1. m-hafnia, (S_O–C_O) defect complex, charge +1, spin 1/2, on the O site with 3 Hf at a mean 2.08 Å and the O site with 3 Hf at a mean 2.08 Å, about C1 symmetry, nucleus: O with 3 Hf at 2.04 to 2.14 Å, 2.77 Å from the atom with the most spin: HSE06 principal component of A(¹⁷O) with the smallest absolute value -5.85 MHz, ¹⁷O A-tensor eigenvalue of intermediate magnitude -6.06 MHz, ¹⁷O HFC principal value Aii (greatest in magnitude) -15.7 MHz, core contribution to the ¹⁷O Fermi contact term 2.34 MHz
2. α-Al2O3 [R-3c], C on O's site next to Zn on Al's site, charge -1, spin 1, about C1 symmetry, nucleus: O with 3 Al at 1.81 to 1.97 Å and 1 Zn at 2.16 Å, 2.64 Å from the atom with the most spin: HSE06 principal component of A(¹⁷O) with the smallest absolute value -14.4 MHz, ¹⁷O A-tensor eigenvalue of intermediate magnitude -15.2 MHz, ¹⁷O HFC principal value Aii (greatest in magnitude) -32.7 MHz, core contribution to the ¹⁷O Fermi contact term 4.80 MHz